Crystal & Symmetry & System & Functional & Quadrupole splitting (Ir) [mm/s] & Field gradient Vzz (Ir) [×10²¹ V/m²] & Field gradient's asymmetry (Ir) \\
\hline
Sc$_2$IrGa$_2$ intermetallic & P4/mbm, No. 127 & Mössbauer signal from 193Ir nuclei & r²SCAN & 5.97 & 38.7 & 0.00 \\